Simulation summary

GFN1-xTB (tight binding) predicts that TaW3S8 (Pmm2) (-1% biaxial strain in the (010) plane) has a N(E) within ~0.4 eV of EF of 0.282 states/eV per atom, an E_strained − E_unstrained of 2.347 meV per atom and a mean in-plane stress (negative in compression) of -2.350 GPa.
r2SCAN gives Na9Ga4 (No. 63) (ε_biax = -4.5% in the (001) plane, all other strains zero) a N(E) within ~0.4 eV of EF of 0.408 states/eV per atom, an E_strained − E_unstrained of 17.94 meV per atom and a mean in-plane stress (negative in compression) of -2.682 GPa.
r²SCAN+rVV10 predicts that Mo2VWS8 (P-6m2) has a N(E) within ~0.4 eV of EF of 0.102 states/eV per atom, a spin polarization ratio near the Fermi energy of -38.86 % and a max. atomic spin moment ms of 0.963 μ_B.
r2SCAN predicts that Cd4Pd3AuPb4 (No. 21) has a N(E) within ~0.4 eV of EF of 0.400 states/eV per atom.
TPSS predicts that Pb3Si5C4Ge4 (No. 6) has a N(E) within ~0.4 eV of EF of 0.311 states/eV per atom.
SCAN gives NiSi (No. 123) a N(E) within ~0.4 eV of EF of 0.307 states/eV per atom.
SCAN predicts that V12AlSn3 (No. 47) (+2.25% (100) biaxial strain) has a N(E) within ~0.4 eV of EF of 1.134 states/eV per atom.
PBEsol gives Ta5Nb5N12 (No. 150) (remark: doubtful) a N(E) within ~0.4 eV of EF of 0.282 states/eV per atom.
PBE predicts that Mn2IrPd (No. 12) (+2% (001) biaxial strain) has a N(E) within ~0.4 eV of EF of 0.939 states/eV per atom and a max. atomic spin moment ms of 3.246 μ_B.
LDA predicts that HfZrN2 (No. 59) has a N(E) within ~0.4 eV of EF of 0.255 states/eV per atom.
LDA predicts that B3NSb2 (No. 156) has a N(E) within ~0.4 eV of EF of 0.180 states/eV per atom.
PBEsol predicts that MoAl5 (P6322) has a N(E) within ~0.4 eV of EF of 0.190 states/eV per atom.
LDA predicts that WMo3C4 (No. 194) (-2.4% (0001) biaxial strain) has a N(E) within ~0.4 eV of EF of 0.296 states/eV per atom, an E_strained − E_unstrained of 28.03 meV per atom and a mean in-plane stress (negative in compression) of -19.61 GPa.
LDA gives CdZnSn2Sb4 (Ama2) a N(E) within ~0.4 eV of EF of 0.205 states/eV per atom.
LDA gives HfZr4Se10 (No. 166) a N(E) within ~0.4 eV of EF of 0.347 states/eV per atom.
PBEsol gives Pt6Au5Zn (No. 187) (-0.8% (10-10) biaxial strain) a N(E) within ~0.4 eV of EF of 0.535 states/eV per atom, an E_strained − E_unstrained of 2.075 meV per atom and a mean in-plane stress (negative in compression) of -2.713 GPa.